| Formula | Symmetry | Method | Remark | Energy of mixing from CsSrCl3 and CsSrBr3 in the Cm structure [meV/atom] |
|---|---|---|---|---|
| monoclinic CsSrBr₂Cl | Pm | DFT-HSE06 | doubtful: it includes the strain energy of another functional's geometry | -1.149 |